Simulation summary

crystal  symmetry  case  method  remark  result
α-arsenic selenide  -  Agᵢ  r²SCAN+rVV10 with HSE06 band edges  a lower state may be missing; less sure for a partly filled d or f shell  (+/−) level relative to the valence band maximum 1.65 eV; (+/−) level's depth below the conduction band minimum 0.35 eV
the reaction MoO(OH)I2* → MoO2I2* + H* on Mo(111)  -  -  r²SCAN+rVV10//rev-vdW-DF2  the same calculation in rev-vdW-DF2 missed its lab check  transition-state energy relative to the adsorbed reactant 1.30 eV
monoclinic ZrO2  P21/c  C on O's site next to Sr on Zr's site, charge -1, spin 1/2, on the O site with 3 Zr at a mean 2.09 Å, about C1 symmetry, nucleus: O with 4 Zr at 2.13 to 2.27 Å, 2.71 Å from the atom with the most spin  HSE06  -  ¹⁷O Fermi contact term -5.72 MHz; ¹⁷O dipolar hyperfine coupling T (A∥ = a_iso + 2T) -1.85 MHz; ¹⁷O CQ -0.87 MHz; electric field gradient asymmetry parameter 0.45; atomic spin population (Voronoi partitioning) 0.013 electrons; site-projected net spin of s character (PAW sphere) 0.001 electrons
HCl-treated amorphous HfO₂ with 6.7 HCl/nm² adsorbed on a surface that started with 6.7 OH/nm²  -  removal of one surface atom as HfCl4(g), 1.20 nm² surface cell  rev-vdW-DF2//r²SCAN+rVV10  not checked against measurements; a rebuilt layer, which a real surface needn't reach; an upper bound; one patch of a glass that a learned potential made  removal energy at the easiest site found, with any ligands taken from the surface 3.45 eV
alpha-aluminum oxide  #167  Ga_Al–Ge_Al, charge 0, spin 1/2, about C3 symmetry, nucleus: Al with 6 O at 1.84 to 1.98 Å, 2.85 Å from the atom with the most spin, mean of 3 alike  HSE06  this charge is never the stable one; the isotropic part lacks core polarization  isotropic hyperfine parameter a for ²⁷Al -4.27 MHz; axial part b of the aluminum-27 hyperfine interaction (A∥ = A_iso + 2b) 0.46 MHz
gaseous SiH2(C2H4)  -  name: (ethylene)dihydridosilicon  G0W0@ωB97X-D3(BJ)//ωB97X-D3(BJ)  -  binding energy of occupied level 7 counted down from the HOMO, degenerate levels counted once 17.3 eV; binding energy of occupied level 8 counted down from the HOMO, degenerate levels counted once 19.7 eV
zinc-blende gallium(III) arsenide  #216  Be_Ga–V_As, magnetic moment 1 μB in charge state +1 and 0 μB in charge state 0, metastable configuration in charge states +1 and 0  DD-r²SCAN  one charge is never the lowest (negative U); one vibration describes it poorly; from an extrapolated curve; such barriers missed their lab check, and real ones can be far lower  Marcus barrier for valence-band hole capture by the 0 charge state 0.11 eV
zb-ZnS(110) with 1 ML H₂S (one per top Zn), a third of the H₂S dissociated to SH + H  -  etch step *Zn + *SH + HF(g) + H2O(g) → *Zn-F + H2O(g) + H2S(g) (HF turning SH into H2S, with H2O as the proton's relay), 1.22 nm² surface cell  transition-state theory on ωB97M-V//r²SCAN+rVV10  not checked against measurements; a lower path may exist; the products lie above the transition state; the reference surface relaxed to a lower form  common logarithm of the elementary-step rate constant in s⁻¹ at 25 °C, referenced to the adsorbed state -8.9; common logarithm of the elementary-step rate constant in s⁻¹ at 250 °C, referenced to the adsorbed state 0.0; common logarithm of the elementary-step rate constant in s⁻¹ at 600 °C, referenced to the adsorbed state 4.7
gas-phase reaction LaCp2Ph → LaCp2 + Ph  -  -  PBE0-D3(BJ)  not checked against measurements  ΔS_rxn at 298 K and 1 bar 183 J/(mol K)
rutile TiO2  P42/mnm  Tc on Ti's site, charge -1, spin 1, about D2h symmetry, nucleus: Ti with 6 O at 1.86 to 2.05 Å, 2.84 Å from the atom with the most spin, mean of 2 alike  HSE06  hardly checked against measurements for such a metal; the orbital term is left out, and may be large  ⁴⁷Ti anisotropic hyperfine coupling b (A∥ = a + 2b) 0.36 MHz
amorphous oxide of In and Ga in the atomic ratio 1:5  -  O atom (bonded to 1 In and 2 Ga; 1.44 Å from the defect) at an O vacancy holding one H (charge -1; as H on metal; the missing O was bonded to 3 Ga; nearest metals Ga at 1.7 Å, Ga at 1.8 Å, Ga at 2.2 Å, In at 3.2 Å and Ga at 3.4 Å)  r²SCAN  such values missed their lab check; a learned potential made the glass; metals trap two of the electrons, and in HSE06 such forms are almost never as stable as charge +1  ¹⁷O NMR quadrupolar coupling parameter C_Q -5.46 MHz; quadrupolar asymmetry parameter ηQ 0.39
Al₃O₃N glass  -  reaction Al-O + NH3 → Al-NH2 + H-O of one molecule with one Al-O bond, one representative 1.98 Å bond, attacked Al coordinated by 3 O and 2 N, leaving O by 3 Al at 88° and 123° to that bond  r²SCAN+rVV10  barely checked against measurements; a learned potential made the glass; other bonds change too; probably about 0.2 eV too low, to judge by coupled cluster on molecules; the search is unsure in glasses with a metal  TS energy (relative to the isolated molecule and bare glass) 2.94 eV